Simulation summary

- CrIr2 (C2/m): DFT (PBEsol) mean distance between the iridium site and the 12 closest atoms 2.657 Å